Calculated properties

| Formula | Space group | Case | Theory | Bulk modulus B0 [GPa] | lab value |
|---|---|---|---|---|---|
| 2H-SnS2 | P-3m1 | - | vdW-DF-C09 | 41 | bulk modulus = 29 GPa (berndtite, single crystal, isothermal, linear P-V fit to 5 GPa, static compression) |
| C2Hf2N3Nb3 | C2/m, monoclinic | - | PET-OMat-S (machine-learned potential) | 260 | - |
| HfN3Zr2 | P2/m, monoclinic | - | SevenNet-0 (machine-learned potential) | 267 | - |
| AgCu2Sn | Pm, monoclinic | - | PET-OMAD-S (machine-learned potential) | 105 | - |
| fluorite MgF2 | Fm-3m | - | PBE | 106 | MgF2 (P42/mnm): bulk modulus = 101.9 GPa (adiabatic) |
| N4Sc3Ti | Pm-3m, cubic | - | SevenNet-0 (machine-learned potential) | 207 | - |
| cubic BaO3Sn | - | P4mm symmetry prior to optimization | MACE-MPA-0+D3(BJ) (machine-learned potential) | 140 | bulk modulus = 146 GPa (cubic, ceramic) |
| Ga3Y | Pm-3m, cubic | at the lattice parameters of YAl3 | PBE | 71 | - |
| HfWC | P3m1 | - | vdW-DF2 | 215 | - |
| Pd3Ta | Pm-3m, cubic | - | PBEsol | 234 | - |
| Ge9Si5 | R3m, rhombohedral | - | Tersoff (force field) | 83 | - |
| HgMgSeTe | R3m | - | LDA | 44 | - |
| HfNbO4 | Pc, monoclinic | - | MACE-MPA-0 (machine-learned potential) | 218 | - |
| c-BN | - | - | MACE-MPA-0 (machine-learned potential) | 351 | bulk modulus = 369 GPa (cubic) |
| Hf5Zr3N8 | Cm | - | PET-OMAD-S (machine-learned potential) | 257 | - |
| Cu2O | Pn-3m, cubic | - | PET-MAD-S 1.6 (machine-learned potential) | 128 | bulk modulus = 111.96 GPa (Cu2O type, adiabatic, Hill average from single-crystal elastic constants, ultrasonic pulse) |